Computed values

Al3AgNi2 in P3m1, No. 156
functional: DFT (r2SCAN)
lattice constant a: 2.777 Å
lattice constant c: 12.39 Å
density: 6.145 g/cm³
mean distance to the nearest neighbour: 2.486 Å
shortest distance between two atoms: 2.405 Å

CoZr2Ge in P21/m, No. 11
functional: vdW-DF-cx
remark: doubtful: it includes the strain energy of another functional's geometry
formation energy: -0.65 eV/atom

Ni4PdLa2Sb3 in P-4m2, No. 115, neutral Ni-on-Sb antisite defect (NiSb) (4-fold site), 30-atom simulation cell, with respect to the elemental phases
functional: DFT (r2SCAN)
formation energy: 2.83 eV

MoMnIr2 in P4/mmm, neutral Mo vacancy, 32-atom cell
functional: BEEF-vdW
remark: doubtful
density of states within about 0.4 eV of the Fermi level: 0.741 states/eV per atom
spin polarisation near the Fermi level: -16.97 %
net spin moment of the cell: 12.39 μB
largest spin moment on one atom: 2.333 μB

AgLuTe2 (001) surface in P-421m, No. 113, 9.2 Å thin film
functional: hybrid DFT (HSE06)
mean distance to the nearest neighbour: 2.890 Å
distance between the film's outermost nuclei: 7.463 Å
shortest distance between two atoms: 2.864 Å

Pb3S2Se (010) surface in P21/m, No. 11, 6.3 Å thin film
functional: hybrid DFT (HSE06)
electron affinity: 3.69 eV

ordered LaAs0.5Sb0.5 in P63/mmc, No. 194
functional: DFT (PBEsol)
volume: 31.5 Å³/atom

AlAgSe2 (101) surface in P42/m, No. 84, 8.6 Å thin film
functional: HSEsol
remark: doubtful: it includes the strain energy of another functional's geometry
surface energy: 0.34 J/m2